PBEsol gives Ba2TiPbO6 [Fm-3m] a bulk modulus of 147 GPa. PET-OMat-S (machine-learned potential) gives Mn5Ga3 [P6_3/mcm] a bulk modulus of 76 GPa. PET-MAD-S 1.6 (machine-learned potential) gives InSi2SbO8 [I-4m2] a bulk modulus of 204 GPa. GFN1-xTB (tight binding) predicts that In4Ga3AlN8 [Pm] has a bulk modulus of 87 GPa. r²SCAN predicts that Rb2WBr6 [Fm-3m] has a bulk modulus of 15 GPa. PBEsol gives V6PN2 [P-31m] a bulk modulus of 233 GPa. PET-OMat-S (machine-learned potential) gives Ag3Pt [Pm-3m] a bulk modulus of 122 GPa. PET-OMat-S (machine-learned potential) predicts that GeHf5N8 [I-4] (remark: doubtful: the cell is unstable against strain in DFT) has a bulk modulus of 106 GPa. PET-MAD-S 1.6 (machine-learned potential) gives CsTlBr2 [P-3m1] a bulk modulus of 15 GPa. PBEsol predicts that ordered Mg2Si0.5Ge0.5 [P4/mmm] has a bulk modulus of 55 GPa. Experimentally, WO3 (P21/c) has a bulk modulus of 27 GPa. PBE gives ReO3-type WO3 a bulk modulus of 234 GPa. When Ir (Fm-3m) is measured, the bulk modulus is 360 GPa (fcc). vdW-DF gives Ir a bulk modulus of 310 GPa. PET-OMat-S (machine-learned potential) gives Ti3Ta3Al2C4 [P-3m1] a bulk modulus of 177 GPa. PBEsol predicts that MoCoSi [F-43m] has a bulk modulus of 223 GPa. LDA predicts that Co6ZnGeC2 [P4/mmm] has a bulk modulus of 272 GPa. PET-OMAD-S (machine-learned potential) gives Sr3PSb [Pmm2] a bulk modulus of 27 GPa. PET-OMAD-S (machine-learned potential) gives InAlS3 [R-3] a bulk modulus of 88 GPa. PBEsol predicts that CaSrHfTiO6 [Pmm2] has a bulk modulus of 133 GPa. MACE-MPA-0 (machine-learned potential) predicts that Ru2CoNiSi8 [C2/m] has a bulk modulus of 175 GPa. Stillinger-Weber (force field) predicts that HgCdSTe [P3m1] has a bulk modulus of 51 GPa. PET-MAD-S 1.6 (machine-learned potential) predicts that Hf3TaNb2C6 [P-3m1] has a bulk modulus of 249 GPa. PBEsol predicts that InBN2 [P-4m2] has a bulk modulus of 220 GPa. PET-OMAD-S (machine-learned potential) gives MgSnN2 [P3m1] a bulk modulus of 122 GPa. SevenNet-0 (machine-learned potential) predicts that CdZnSnO4 [Imma] has a bulk modulus of 124 GPa.